{"compound": "titanium monosilicide", "space_group": "Pnma", "system": "single Ti self-diffusion hop by the vacancy mechanism, jump distance 3.23 Å, fractional displacement (0.15, 0.5, 0.5)", "method": "DFT (PBEsol)", "remark": "not checked against measurements", "activation barrier for the jump [eV]": 3.54}
{"compound": "zirconium disilicide", "space_group": "Cmcm", "system": "single Zr self-diffusion hop by the vacancy mechanism, jump distance 3.64 Å, fractional displacement (0, -0.21, -0.5)", "method": "RPBE", "remark": "not checked against measurements; another atom leaves its site on the way", "activation barrier for the jump [eV]": 5.01}
{"compound": "tantalum metal", "space_group": "Im-3m", "system": "exchange of a solute Zr atom with a neighboring Ta vacancy, jump distance 2.86 Å, fractional displacement (0.5, 0.5, 0.5)", "method": "DFT (PBEsol)", "remark": "not checked against measurements", "activation barrier for the jump [eV]": 0.39}
{"compound": "HfSi", "space_group": "Pnma", "system": "jump of one host Hf atom into a neighboring Hf vacancy, 3.33 Å jump with fractional vector -0.35, 0.5, 0.25", "method": "DFT (PBEsol)", "remark": "not checked against measurements", "activation barrier for the jump [eV]": 3.40}
{"compound": "Zr3Al", "space_group": "Pm-3m", "system": "jump of one host Zr atom into a neighboring Zr vacancy, 3.1 Å jump with fractional vector 0.5, 0, 0.5", "method": "DFT (PBEsol)", "remark": "not checked against measurements", "activation barrier for the jump [eV]": 1.03}
{"compound": "aluminium", "space_group": "Fm-3m", "system": "exchange of a solute In atom with a neighboring Al vacancy, jump distance 2.83 Å, fractional displacement (0, 0.5, 0.5)", "method": "DFT (r2SCAN)", "remark": "not checked against measurements", "activation barrier for the jump [eV]": 0.37}
{"compound": "Ru", "space_group": "P63/mmc", "system": "jump of one solute Ti atom into a neighboring Ru vacancy, 2.64 Å jump with fractional vector 0.33, 0.67, 0.5", "method": "DFT (r2SCAN)", "remark": "not checked against measurements", "activation barrier for the jump [eV]": 0.70}
{"compound": "molybdenum", "space_group": "Im-3m", "system": "exchange of a solute Ta atom with a neighboring Mo vacancy, jump distance 2.73 Å, fractional displacement (0.5, 0.5, 0.5)", "method": "DFT (r2SCAN)", "remark": "not checked against measurements", "activation barrier for the jump [eV]": 1.42}